DFT results

## parallel-stacked WSi₂N₄ bilayer at the 50% point between AbBcBbA BcCaCcB and AbBcBbA CaAbAaC, layers pressed together at 2 GPa, registry given from bottom to top, anions as capital letters
HSE06-D3(BJ) on r2SCAN+rVV10 geometries results
remark: not checked against measurements; sensitive to the layer spacing, which this method didn't relax
energy (enthalpy) relative to AbBcBbA BcCaCcB stacking: 25.41 meV per unit cell

## a parallel bilayer of MoSi2N4 in AbBcBbA AbBcBbA stacking, under a vertical pressure of 8 GPa, sites lettered from the bottom, anions in capitals
optB86b-vdW results
remark: not checked against measurements
energy (enthalpy) relative to AbBcBbA BcCaCcB stacking: 212.70 meV per unit cell
distance from the top atomic plane of the lower layer to the bottom atomic plane of the upper layer: 2.977 Å